Simulation summary

crystal, space group, system, method, result
ordered Ta0.5Nb0.5Mo, No. 35, -, WC, electronic density of states near the Fermi level (within about 0.2 eV) 0.640 states/eV per atom; Fermi velocity averaged over the Fermi surface 6.198 10⁵ m/s
CdCo4O5, No. 8, -, PBE, electronic density of states near the Fermi level (within about 0.2 eV) 0.905 states/eV per atom; spin polarization ratio near the Fermi energy -47.29 %; largest local magnetic moment (spin contribution) 2.377 μB
WMo, P4/mmm, -, PBE+rVV10L, electronic density of states near the Fermi level (within about 0.2 eV) 0.541 states/eV per atom
Zr6FeTe2, No. 189, -, rev-vdW-DF2, electronic density of states near the Fermi level (within about 0.2 eV) 0.849 states/eV per atom
InBSH4, F-43m, on the lattice of InBSF4, PBEsol, electronic density of states near the Fermi level (within about 0.2 eV) 0.225 states/eV per atom
TiTaSiGe, No. 25, -, LDA, electronic density of states near the Fermi level (within about 0.2 eV) 0.509 states/eV per atom
CrMoO6, No. 123, -, PBE, electronic density of states near the Fermi level (within about 0.2 eV) 0.431 states/eV per atom; spin polarization ratio near the Fermi energy -53.84 %; largest local magnetic moment (spin contribution) 0.599 μB
TiSTe, No. 187, -, r²SCAN, electronic density of states near the Fermi level (within about 0.2 eV) 0.617 states/eV per atom; spin polarization ratio near the Fermi energy 31.95 %; largest local magnetic moment (spin contribution) 0.162 μB
Zr2AgC, No. 194, +1% biaxial strain parallel to (0001), PBEsol, electronic density of states near the Fermi level (within about 0.2 eV) 0.876 states/eV per atom; strain energy per atom 2.877 meV atom⁻¹; avg. in-plane stress (+ = tension) 2.469 GPa
LaIrGe3, No. 107, -, rev-vdW-DF2, electronic density of states near the Fermi level (within about 0.2 eV) 0.290 states/eV per atom
AuTlTe2, I-4m2, -, PBEsol, electronic density of states near the Fermi level (within about 0.2 eV) 0.500 states/eV per atom; Fermi velocity averaged over the Fermi surface 6.576 10⁵ m/s
Pt3Zn3Sn2, Pmm2, +1% uniaxial strain along [100], LDA, electronic density of states near the Fermi level (within about 0.2 eV) 0.299 states/eV per atom